Computed values

compound	system	method	remark	result
Σ5 (001) twist grain boundary in diamond-cubic Ge	-	GGA-PBEsol	not checked against measurements	work of separation 1.47 J/m²
CsCl-type RhAl(110)–O–CsCl-type RhAl(110) junction with 14.3 O atoms per nm²	listed from the bottom up, close-packed rows parallel	GGA-PBEsol	the same calculation in r2SCAN missed its lab check; an idealized interface; the parted faces rebuild	work of separation (at the weakest cut) 1.66 J/m²
(11-23) twin in WC-type MoP	-	r²SCAN	not checked against measurements	work of separation 3.10 J/m²
Σ15 (5-12)[11-2] symmetric tilt grain boundary in bcc Mo	-	RPBE	not checked against measurements	work of separation 3.89 J/m²
Σ5(430)/(100)[001] asymmetric tilt GB in fcc Ir	-	GGA-PBEsol	not checked against measurements	work of separation 4.83 J/m²
bcc Ta grain boundary (Σ13, symmetric tilt, plane (320), rotation axis [001])	-	r²SCAN	not checked against measurements	work of separation 4.13 J/m²
(100) twin interface in monoclinic ZrO2	-	GGA-PBEsol	not checked against measurements	work of separation 3.15 J/m²
Σ13 (111) twist grain boundary in diamond-cubic Si	-	HSE	not checked against measurements; the cut leaves faces that lie above the crystal's plain ones	work of separation 2.75 J/m²
twin boundary on (101) in the C54 phase of TiSi2	with a the shortest axis and c the longest	RPBE	not checked against measurements	work of separation 3.05 J/m²
hcp Ru(0001) / 7.3 C atoms per nm² / CsCl-type NiAl(110) junction	listed from the bottom up, matched at 13:7 surface cells, strained by up to 1.1%, close-packed rows parallel	r²SCAN	this method missed its lab check; an idealized interface; the parted faces rebuild; a lower structure may exist	work of separation (at the weakest cut) 3.49 J/m²
(312) twin boundary in rutile SnO2	-	GGA-PBEsol	not checked against measurements; a lower structure may exist; may depend on the cell's size	work of separation 1.77 J/m²
fcc-Cu(111)/hcp-Ru(0001) interface at an interfacial C coverage of 6.8 atoms nm⁻²	listed from the bottom up, matched at 13:12 surface cells, strained by up to 1.4%, each crystal's close-packed rows turned from the last one's by 16°	r²SCAN	this method missed its lab check; an idealized interface	work of separation (at the weakest cut) 2.84 J/m²
Σ31 (651)[-111] symmetric tilt grain boundary in fcc Cu	-	GGA-PBEsol	not checked against measurements	work of separation 3.13 J/m²
twin boundary on (21-31) in hcp Os	-	RPBE	not checked against measurements	work of separation 5.19 J/m²
(33-62) symmetric tilt boundary about the [1-100] axis in hexagonal close-packed Ru	-	GGA-PBEsol	not checked against measurements	work of separation 5.66 J/m²
twin boundary on (21-33) in hcp Zr	-	r²SCAN	not checked against measurements; r2SCAN puts another bulk phase lower; may depend on the cell's size	work of separation 3.01 J/m²
Σ3 [1-10] asymmetric tilt grain boundary with (11 11 -7)/(-1 -1 17) boundary planes in fcc Al	-	r²SCAN	not checked against measurements; a lower structure may exist	work of separation 1.68 J/m²
Σ35 (513)[11-2] symmetric tilt grain boundary in rock-salt TaC	-	r²SCAN	not checked against measurements	work of separation 3.83 J/m²
(10-11) twin boundary in corundum Al2O3	-	GGA-PBEsol	not checked against measurements; a lower structure may exist; the cut leaves faces that lie above the crystal's plain ones	work of separation 3.74 J/m²
Σ5 (210)[001] symmetric tilt grain boundary in rock-salt TiN	-	RPBE	not checked against measurements	work of separation 2.04 J/m²
Σ25(430) symmetric tilt grain boundary about the [001] axis in body-centered cubic niobium	-	r²SCAN	not checked against measurements; the work of separation may be too high; may not be converged; may depend on the cell's size	work of separation 3.91 J/m²
the (112)[1-10] symmetric tilt grain boundary in rutile TiO2	-	HSE	not checked against measurements; may depend on the cell's size; the cut leaves faces that lie above the crystal's plain ones	work of separation 2.19 J/m²
Σ13 (31-40)[0001] symmetric tilt grain boundary in hcp Ti	-	r²SCAN	not checked against measurements; r2SCAN puts another bulk phase lower; a lower structure may exist; the work of separation may be too high; may not be converged; the boundary is a wide layer; the boundary was relaxed in a higher electronic state	work of separation 3.64 J/m²
(22-41) twin grain boundary in WC-structured WC	-	r²SCAN	not checked against measurements	work of separation 4.48 J/m²